| formula | system | method | remark | segregation energy from a substitutional site in bulk W (negative if bound) (most stable site) [eV] |
|---|---|---|---|---|
| bcc W Σ3 (112)[1-10] symmetric tilt grain boundary containing P solute | area per solute atom of 0.74 nm² | RPBE | the same calculation in r2SCAN missed its lab check | -0.61 |